Formula & Symmetry & System & Method & Theoretical direct band gap [eV] \\
\hline
CuAsN$_2$ & I$\bar{4}$2d, tetragonal & constrained to the CuPN$_2$ lattice & vdW-DF2 & 0.348 \\
Ga$_3$AlPAs$_3$ & Pmm2, orthorhombic & constrained to the Ga$_3$AlPSb$_3$ lattice & HSE12s+SOC & 0.476 \\